Computed values

[DFT (r2SCAN)] BaCa₂PAs (P4mm): volume = 36.3 Å³ per atom